In dangling bond (backed by two P and one O) with Ge in place of the In near the interface of Al2O3 on In-terminated InP(001), 0.4 Å into the InP from interface 1, the upper cation-terminated (001) face of InP against Al2O3; DFT-r2SCAN (remark: one site in one model; includes a wider rearrangement of the stack; not checked against measurements); passivation reaction energy (negative if exothermic) exchanging atoms with Ge and tetragonal In (Fermi level at mid-gap of InP): 0.78 eV